1. orthorhombic SrSc2Se4 (space group Cmcm, orthorhombic): r2SCAN+rVV10 average net Bader charge per Sr atom 1.51 e, average net Bader charge per Sc atom 1.81 e, average net Bader charge per Se atom -1.28 e
2. FeRh2Pt5 (space group Fmmm): r2SCAN meta-GGA (remark: metallic, and in good metals electrons carry most of the heat) ratio of bulk to shear moduli (K/G) 2.57, longitudinal elastic wave velocity (vl) 4.62 km/s, shear wave velocity 2.34 km/s, mean acoustic wave velocity 2.62 km/s, Debye characteristic temperature 319 K, κ_min 0.86 W/m-K
3. Cd2FeNpO6 (space group P-1): r2SCAN+U Np 5f electron count per atom (filled states) 3.6, occupied Np 5f band centre relative to the VBM -2.95 eV, O 2p electron count per atom (filled states) 4.9, occupied O 2p band centre relative to the VBM -3.85 eV
4. UTa2OS6Cl6 (space group P-1): r2SCAN+rVV10 energy separation to the next valence band of the same spin 0.01 eV, splitting between the highest spin-up and highest spin-down valence states 0.80 eV